r2SCAN+SOC predicts that LaTiSb₂ (P4/nmm, #129) has a density of states within about 0.4 eV of the Fermi level of 0.677 states/eV per atom. PBEsol predicts that V_Au⁰ (12-fold site) in MgAu₆ (P4/mmm, #123) (28-atom supercell) has a density of states within about 0.4 eV of the Fermi level of 0.282 states/eV per atom. r²SCAN gives a neutral Bi vacancy (6-fold site) in Li4Ba3Bi4 (C2/m) (33-atom cell) a density of states within about 0.4 eV of the Fermi level of 0.151 states/eV per atom. SOGGA11 predicts that Ag_Rh in Zr₅Rh₂Pt (Fmmm, #69) (sublattice concentration 1/8) has a density of states within about 0.4 eV of the Fermi level of 1.086 states/eV per atom. r2SCAN+SOC predicts that D0c Pt₃Al has a density of states within about 0.4 eV of the Fermi level of 0.500 states/eV per atom. v2-sregTM gives Pb_Al in Ti₃Co₄Al (P4/mmm, #123) (sublattice concentration 1/4) a density of states within about 0.4 eV of the Fermi level of 0.496 states/eV per atom, a spin polarisation near the Fermi level of 76.14 %, a net spin moment of the cell of 12.85 μB and a largest spin moment on one atom of 1.040 μB. r2SCAN+SOC gives V_W⁰ in WMoAl₂ (P4mm, #99) (32-atom supercell) a density of states within about 0.4 eV of the Fermi level of 0.470 states/eV per atom. PBEsol predicts that Fe_Ni⁰ (next to 4 Fe, 4 Ni and 4 Pt) in Fe₃Pt₂Ni₃ (Pmmm, #47) (32-atom supercell) has a density of states within about 0.4 eV of the Fermi level of 0.847 states/eV per atom, a spin polarisation near the Fermi level of -35.65 %, a net spin moment of the cell of 46.49 μB and a largest spin moment on one atom of 2.935 μB. HSE06 gives Al_Ge (4-fold site) in Ca₂Pd₄SnGe₃ (C222, #21) (sublattice concentration 1/9) a density of states within about 0.4 eV of the Fermi level of 0.364 states/eV per atom. GFN1-xTB (tight binding) predicts that Bi_Se (site 1 of 4) in Ti₂NbMoSe₈ (P1, #1) (sublattice concentration 1/32) has a density of states within about 0.4 eV of the Fermi level of 1.148 states/eV per atom. LDA predicts that Ag₃Cu₂ (R-3m, #166) has a density of states within about 0.4 eV of the Fermi level of 0.283 states/eV per atom. vdW-DF-cx predicts that a neutral N vacancy in SrLaRh2N2 (P-4m2) (24-atom cell) has a density of states within about 0.4 eV of the Fermi level of 0.594 states/eV per atom. LDA gives In substituting for Ga (next to 1 N) in Ga3N2P (P3m1) (1 in 12) a density of states within about 0.4 eV of the Fermi level of 0.086 states/eV per atom. PBEsol gives BaIrCu (C2/m, #12) a density of states within about 0.4 eV of the Fermi level of 0.520 states/eV per atom. PBEsol predicts that a vanadium-for-Nb substitution in NbPdSi (Pnma, #62) (doped with 12.5% vanadium) has a density of states within about 0.4 eV of the Fermi level of 0.604 states/eV per atom. PBEsol gives Cu_Pd⁰ (site 3 of 3) in CaPd₆Cu₆ (C2/m, #12) (26-atom supercell) a density of states within about 0.4 eV of the Fermi level of 0.373 states/eV per atom.